CrCu6O8 [Fm-3m] by r2SCAN+U -> min(E_non-FM) − EFM -33.7 meV per magnetic atom